Q: What does r2SCAN give for the (230) surface of Zn2SnSiN4 (Pc) (remark: may be polar)?
A: The surface energy is 1.9 J/m2.

Task: estimate the DD-RSH-CAM result for NdAuS2 (neodymium gold sulfide) (R-3m, No. 166) (remark: 4f levels left out).
Answer: calculated band gap 3.4 eV

Task: estimate the r2SCAN result for Ag2SnF8 (C2/m).
Answer: shear modulus 14 GPa and Young's modulus 37 GPa

Q: What does r2SCAN give for a Co2GeAs(101) slab (Pmn21, No. 31)?
A: The adsorption energy of whole H2 in r2SCAN is -0.39 eV.